Computed values

1. AlBaIO$_6$ in P312, no. 149: r²SCAN with spin–orbit coupling VB spin splitting 28 meV, conduction-band spin splitting Δ$_c$ 0.00 meV
2. PbBaSe$_2$ in Pmm2, no. 25: r²SCAN+rVV10 shortest Pb–Se distance 2.97 Å, shortest Ba–Se distance 3.20 Å
3. Y2PtGa in P4/mmm: DFT (r2SCAN) DOS at the Fermi level (SOC included) 0.41 per eV per atom
4. BaIrAuBi2 in P21/m: r²SCAN+rVV10 principal EFG component V$_{zz}$ at the Ba site 2.25 ×10²¹ V/m², η$_Q$(Ba) 0.49, magnitude of the Ba quadrupole coupling constant 12.8 MHz, highest-frequency Ba NQR line 6.67 MHz